DFT results

Within LAK on r2SCAN geometries, an O atom (bonded to 2 In and 1 Ga; 2.99 Å from the defect) at an O vacancy holding one H (charge -1; as H on metal; the missing O was bonded to 2 In and 1 Ga; nearest metals Ga at 1.8 Å, In at 2.2 Å, In at 2.5 Å, Ga at 3.2 Å and In at 3.5 Å) in amorphous InGaZnO4 of low density (5.24 g/cm³) (remark: such values missed their lab check; a learned potential made the glass; metals trap two of the electrons, and in HSE06 such forms are almost never as stable as charge +1; includes a lasting rearrangement of the glass) is found to have a quadrupole coupling C_Q of ¹⁷O of 4.80 MHz.